According to r²SCAN, B_{i} migration in elemental rhodium (Rh) (space group Fm-3m, cubic) (remark: this method missed its lab check on diffusivities) has an activation barrier for 3D migration neglecting zero-point vibrational energy of 2.18 eV and a ZPE-corrected migration barrier for 3D diffusion of 2.15 eV.